At the r2SCAN+rVV10 level, the reaction O-H* + Ru(PhEt)(Et-chd) → O-Ru(PhEt)(Et-chd·H)* (Ru(PhEt)(Et-chd) = (1-ethyl-1,4-cyclohexadiene)(ethylbenzene)ruthenium) at a full inhibitor layer of butylphosphonic acid (bound by BuPO3H2 + OH* → PC4H10O3* + H2O; 3.4 per nm²), less one molecule per cell, on a-SiO2 slab with 4.1 surface OH per nm² (1.45 nm² periodic slab model) (remark: a spectator ligand has slipped on or left its metal; an unconfirmed saddle; one patch of a glass that a learned potential made; the slab has a lower form) shows an interatomic distance between the reacting hydrogen and carbon atoms at the transition state of 1.38 Å, an interatomic distance between the reacting ruthenium and oxygen atoms at the transition state of 3.11 Å, an interatomic distance between the reacting oxygen and hydrogen atoms at the transition state of 2.12 Å and an interatomic distance between the reacting ruthenium and carbon atoms at the transition state of 2.14 Å.